Simulation summary

the reaction RuO(dmbd)* → RuO* + dmbd* on Ru(0001) (dmbd: 2,3-dimethylbutadiene) was studied in optB88-vdW//rev-vdW-DF2 (remark: this method puts whole depositions too far uphill), where its reaction energy with each species adsorbed separately equals 0.00 eV.

The etch step (*Ge)2SiH2 + H(g) → (*Ge)SiH3 + *Ge• (H• breaking the Si-Ge back bond, from the Si side; once the site has reacted with 1 H2) on Si0.5Ge0.5(100)-(2×1), with one H on each dimer atom (at a site where one Si atom starts bonded to H at 1.49, H at 1.49, Ge at 2.38, Ge at 2.38 Å, 1.22 nm² cell) was studied in HSE06-D3(BJ)//r2SCAN+rVV10 with a ωB97M-V cluster correction (remark: not checked against measurements; one random arrangement of the alloy), where its ΔE_rxn (separated reactants → product) equals -1.28 eV.